Calculated properties

ωB97X-D3(BJ) gives the gas-phase protolysis Sc(acac)3 + HI → Sc(acac)2I + Hacac (Hacac: acetylacetone (enol), acac: acetylacetonate) a Sc-I distance (new bond in the first product) of 2.68 Å, a Sc-I Mayer bond order (new bond in the first product) of 0.93, a Hirshfeld charge on the Sc in the first product of 0.50 e, a H-O distance (new bond in the second product) of 1.01 Å and a H-O Mayer bond order (new bond in the second product) of 0.86.